At the DFT-r2SCAN level, an O atom (bonded to 1 Ga and 2 Zn; to 2 Ga and 2 Zn without the defect; 2.38 Å from the defect) at an O vacancy (charge +2; the missing O was bonded to 1 In, 1 Ga and 1 Zn; nearest metals In at 2.4 Å, Zn at 2.5 Å, Ga at 3.0 Å, Ga at 3.4 Å and Zn at 3.8 Å) in underdense amorphous InGaZnO₄ of density 4.75 g/cm³ (remark: not checked against measurements; a learned potential made the glass; includes a lasting rearrangement of the glass; without the cell's charged background, about 0.2 eV higher per unit of positive charge; with the core hole its sign may differ) shows an initial-state chemical shift of the O 1s binding energy from its mean in the defect-free film of -0.19 eV and an initial-state O 1s core-level shift (CLS) from the same atom's binding energy in the pristine structure of -0.26 eV.